Computed values

r2SCAN+rVV10 predicts that O substituting for F (O_F) (site 1 of 3) in NiBiF₅ (space group C2/c) (sublattice concentration 1/20) (remark: not the ground state; doubtful: this method may have relaxed the cell to another structure than the given one) has a substitutional energy of 2.4 eV.
DFT (PBEsol) gives Au substituting for Zn (Au_Zn) (next to 8 Mg and 4 Zn) in ordered Mg₀.₆₂₅Zn₀.₃₇₅ (space group C2/m) (sublattice concentration 1/12) a substitutional energy of -1.2 eV.